Task: estimate the r2SCAN result for tetragonal Ag9 Au1 In1 Sn1 [No. 99] (-2% uniaxial strain along [001]).
Answer: density of electronic states g(E) within roughly 0.4 eV on either side of the Fermi level 0.276 states/eV per atom, strain energy 1.700 meV atom⁻¹ and uniaxial stress σ (positive in tension) -1.237 GPa